Simulation summary

LAK on r2SCAN geometries predicts that a Ga atom (neighbours O at 1.84, 1.86 and 1.87 Å; H at 1.59 Å; nearest metal Zn at 2.93 Å; 1.59 Å from the defect) at an O vacancy holding one H (charge -1; as H on metal; the missing O was bonded to 2 In, 1 Ga and 1 Zn; nearest metals Ga at 1.8 Å, Zn at 1.9 Å, In at 2.3 Å, In at 3.5 Å and In at 3.6 Å) in non-crystalline InGaZnO₄ formed by cooling at 270 kelvin per picosecond (remark: such values missed their lab check; a learned potential made the glass; metals trap two of the electrons, and in HSE06 such forms are almost never as stable as charge +1; includes a lasting rearrangement of the glass) has a quadrupole coupling C_Q of ⁷¹Ga of 18.2 MHz and a field-gradient asymmetry η of 0.87.